Experiment gives WO3 (Pm-3m) a formation enthalpy of -843 kJ/mol, or -2.18 eV/atom (ReO3 type). We ran PBE on WO3 (space group Pm-3m) and found that its formation energy is -2.13 eV per atom.
We ran PET-OMat-S (machine-learned potential) on SnSi₇ (space group R3) (-4.5% isotropic strain within the (112̄0) plane) and found that its volume is 18.7 Å³ per atom.
When WMoSe₂Te₂ (space group P6̄m2) (+0.75% axial strain in the [11̄00] direction) is calculated with HSE06@PBE, the computed smallest direct gap is 1.126 eV.
We ran GFN1-xTB (tight binding) on Ga₅P₄As (space group I4̄m2) and found that its lowest optical phonon at the zone centre (negative if imaginary) is 60.48 cm⁻¹.
Measurements on unstrained SrTiO3 (perovskite) find a band gap of 3.2 eV (indirect, approximate). When strontium titanate (space group Pm) (cell parameters taken from BaTiO₃) is calculated with GW (G₀W₀@PBE), the computed band gap is 3.63 eV.
When In₈P₇As (space group Fmm2) is calculated with PET-OMAD-S (machine-learned potential), the lowest optical phonon at the zone centre (negative if imaginary) is 58.11 cm⁻¹.
When AgCuAl (space group R3m) (cell parameters taken from AgCuIn) is calculated with PBE, the mean distance to the nearest neighbour is 2.733 Å and the mean distance from the Al site to its 12 nearest neighbours is 2.938 Å.
When MgZnO₂ (space group P3m1) (P3m1-type order, 33% pairs of dissimilar atoms) is calculated with r2SCAN (remark: doubtful: it includes the strain energy of another functional's geometry), the formation energy is -2.28 eV per atom.
When MnRh2Ti (space group Fm-3m) is calculated with LAK, the magnetic moment is 1.23 μB per atom.
We ran PBEsol on Ir₂Pd₂GeSi₃ (space group Pm) and found that its mean distance from the Ir site to its 10 nearest neighbours is 2.629 Å.
We ran r2SCAN+rVV10 on Sr₂HfTaO₆ (space group I4/m) and found that its density of states within about 0.2 eV of the Fermi level is 0.219 states/eV per atom.
When In5Sb3As2 (space group I-4m2) is calculated with PET-OMat-S (machine-learned potential), the elastic constant C44 is 27.16 GPa, the Poisson's ratio (Hill average) is 0.290, the Vickers hardness (empirical estimate) is 3.077 GPa, the longitudinal speed of sound in a polycrystal is 3.581 km/s, the transverse speed of sound in a polycrystal is 1.948 km/s and the elastic Debye temperature is 200.3 K.
We ran vdW-DF-C09 on tantalum ditelluride (space group P6₃/mmc) (remark: without LO-TO splitting) and found that its highest zone-center phonon is 217 cm⁻¹.
When NaAgO (space group I4/mmm) (initialized in the I4̄m2 phase) is calculated with PBE0@PBE, the computed smallest direct gap is 3.312 eV.
When FeNi3S8 (space group R-3) is calculated with PET-OMat-S (machine-learned potential), the formation energy is -0.31 eV per atom.
We ran SCAN on 1T-niobium ditelluride (space group P3̄m1) (-1.5% isotropic strain within the (0001) plane) and found that its density of states within about 0.2 eV of the Fermi level is 0.617 states/eV per atom and its mean Fermi velocity is 4.941 10⁵ m/s.